First-principles data

Task: estimate the DFT (PBEsol) result for tetragonal TiNb₂Si₂ in P4/mbm.
Answer: atomic volume 15.3 Å3/atom

Task: estimate the MACE-MPA-0 (machine-learned potential) result for tetragonal ZrWCoSi₂ in I4̄m2 (+3% (001) biaxial strain).
Answer: atomic volume 15.8 Å3/atom

Q: What does DFT (PBEsol) give for cubic CuAl₅Se₈ in F4̄3m?
A: The atomic volume is 20.7 Å3/atom.

Task: estimate the DFT (PBEsol) result for tetragonal Fe₃Al₄ in I4/mmm.
Answer: atomic volume 12.4 Å3/atom